Computed values

Sn$_{2}$Ni$_{2}$Pd$_{4}$Ge in Pm, #6 by TPSS (remark: doubtful: it includes the strain energy of another functional's geometry) => E$_{mix}$ (ref. Pd$_{4}$Ni$_{2}$Ge$_{3}$ and Pd$_{4}$Ni$_{2}$Sn$_{3}$, both Amm2) 30.62 meV per atom